Computed values

orthorhombic Au$_{2}$Sr$_{2}$Sb [Immm], point defect $\mathrm{Bi_{Sb}}$, 25% Bi doping | r2SCAN | unit-cell parameter a 4.687 Å | unit-cell parameter b 6.747 Å | lattice constant c 8.803 Å | ⟨d$_{NN}$⟩ (dopant site, 4-fold coordination) 3.119 Å | relative change in volume per atom 0.892 %
monoclinic GaScN$_{2}$ [Cm], (010) slab, 6.7 Å thick layer | PBEsol | surface energy 1.43 J/m^2
Au7Sb3 [P-1], neutral Au-on-Sb antisite (10-fold site), 30-atom cell | PBEsol | D(E) averaged from about 0.4 eV below to about 0.4 eV above E$_{F}$ 0.386 states/eV per atom
tetragonal lead diselenide [I4/mcm], point defect $\mathrm{Au_{Pb}}$, substituted fraction x = 1/8 | r2SCAN (remark: doubtful: it includes the strain energy of another functional's geometry) | ΔE$_{sub}$ 2.10 eV
orthorhombic HgCd$_{2}$Se$_{3}$ [Imm2], point defect $\mathrm{As_{Hg}}$, substituted fraction x = 1/5 | PET-MAD-S 1.6 (machine-learned potential) | ΔE$_{sub}$ 1.42 eV
monoclinic SnCsSb [C2/m], point defect $\mathrm{V_{Sn}}$ (q = 0), 36 atoms per supercell, pure elements as reference | LDA (remark: doubtful: it includes the strain energy of another functional's geometry) | defect formation enthalpy ΔH$_{f}$ 0.94 eV
cubic FeLaBa$_{2}$O$_{6}$ [Fm$\bar{3}$m] | HLE16 (remark: not the ground state) | net magnetization 0.30 μB/atom
tetragonal Cu$_{4}$MnSc$_{5}$ [P4/mmm], (101) slab, 12.5 Å thick layer | PBEsol | net magnetization 0.20 μB/atom
MnAu8Cu2, (110) film, about 8 Å thick (on the ordered crystal's own axes) | WC | D(E) averaged from about 0.2 eV below to about 0.2 eV above E$_{F}$ 0.354 states/eV per atom | spin polarisation of the electronic states near the Fermi level -10.68 % | highest spin magnetic moment among all atomic sites 4.124 Bohr magnetons
tetragonal Sc$_{4}$BBi$_{2}$ [I4/mmm] | r2SCAN | volume per atom 22.9 Å³ per atom
cubic Mn$_{5}$Ge$_{3}$ [Im$\bar{3}$m] | r2SCAN (remark: doubtful) | ΔH$_{f}$ 0.06 eV atom⁻¹
orthorhombic H$_{4}$Hg$_{2}$N$_{2}$BrCl [Pmm2] | LDA | polycrystalline shear modulus in the Voigt-Reuss-Hill approximation 12.03 GPa | modulus of elasticity (Hill average) 33.33 GPa | highest phonon frequency at q = 0 for the cell used in the calculation 3135 1/cm | ν$_{VRH}$ 0.386 | v$_{L}$ (polycrystal) 3.204 km/s | polycrystalline transverse sound velocity 1.382 km/s
trigonal TlCaSbCl$_{6}$ [P312], (11$\bar{2}$0) slab, 3.5 Å thick layer | r2SCAN | surface energy 0.24 J/m^2
NbPtAg4 [P2/m] | HSEsol | volume per atom 16.4 Å³ per atom
La3Co3Bi [P63/m], (0001) surface, 8.5 Å film | PBEsol | surface energy 0.99 J/m^2
orthorhombic MoVSi$_{4}$ [Cmme] | LDA | volume per atom 12.7 Å³ per atom